## Hf4NiAs in P4/mcc, #124
SevenNet-0 (machine-learned potential) results
volume: 18.5 Å³ per atom

## Ti3Si4C7 in R3m, #160, 4.5 GPa
r2SCAN results
calculated band gap: 1.08 eV

## K2ZrTiO6 in Cm, #8, +1.6% strain applied along the [100] axis
r2SCAN+rVV10 results
volume: 13.3 Å³ per atom

## Gd3SbO7 in Cmcm, #63
PBEsol results
largest spin moment on one atom: 6.778 μB

## Pb2HfNbO6 in I4mm, #107
SevenNet-0 (machine-learned potential) results
remark: without LO-TO splitting
top optical phonon: 700 cm⁻¹

## AuSbS2 in Pnma, #62
rev-vdW-DF2 results
median energy of the optical transitions: 2.801 eV

## Pd2SeS3 in P21, #4, biaxially strained by -1.6% in the (001) plane
optB86b-vdW results
calculated smallest direct gap: 0.915 eV

## Si7Ge2Sn5 in R3m
r2SCAN results
energy of formation: 0.14 eV per atom

## ZnAuSb in P63mc, #186, biaxially strained by +1.5% in the (0001) plane
HSE06 results
density of states within about 0.2 eV of the Fermi level: 0.252 states/eV per atom

## Sc2Ti2BiSb in I4mm, #107
r2SCAN results
volume: 21.5 Å³ per atom

## BaSrSi4 in P2/m, #10
SevenNet-0 (machine-learned potential) results
remark: without LO-TO splitting
top optical phonon: 298 cm⁻¹

## La5ZnPb3 in P63/mcm, #193, biaxially strained by +0.8% in the (0001) plane
PET-OMAD-S (machine-learned potential) results
volume: 31.0 Å³ per atom

## NbSn2PtTe8 in P2/m
r2SCAN+D3(BJ) results
density: 7.182 g/cm³
mean distance to the nearest neighbour: 2.776 Å
lattice constant a: 6.093 Å
lattice constant b: 8.085 Å
lattice constant c: 7.258 Å
β of the conventional cell: 90.43 °

## VTaSe4 in P2/c
HISS results
calculated band gap: 0.00 eV

## LuInCr2O8 in P-3m1
MS-PBEl results
energy of formation: -1.91 eV per atom

## AgAu2CoIn2 in P3m1, #156
TM results
density of states within about 0.2 eV of the Fermi level: 0.572 states/eV per atom